Si on N's site next to Ti on Si's site in beta-Si3N4 in P63/m (charge +3, Cs symmetry) was studied in PBEsol at r2SCAN's lattice, where its average distance between the defect Si atom and 3 neighboring N atoms equals 1.716 Å.